Zr2TiIr2RhIn3 (Amm2); DFT (PBEsol); energy relative to the composition-weighted average of Zr3Ir2RhIn3 and Ti3Ir2RhIn3 in their P-62m forms: 12.89 meV atom⁻¹
ZrTi2Ir2RhIn3 (Amm2); DFT (PBEsol); energy relative to the composition-weighted average of Zr3Ir2RhIn3 and Ti3Ir2RhIn3 in their P-62m forms: 12.00 meV atom⁻¹